Calculations on CsIr2Si2 (#139) with r2SCAN+rVV10 yield a formation energy of -0.47 eV/atom.
With HSE06 hybrid DFT, we obtain for Mg6Hf9N16 (P2) a net magnetic moment μ of 0.00 μB/atom.
Calculations on the (010) surface of Ba2ZnP2 (Ibam) with the study of adsorption in HSE06+D4 (starting from r2SCAN's structures) yield an E_ads of CO (HSE06+D4) of -0.63 eV.
In the lab, Pd4S (P-421c) shows a formation enthalpy of -67 kJ/mol (298 K). Calculations on Pd4S (#114) with r2SCAN meta-GGA yield a formation energy of -0.22 eV/atom.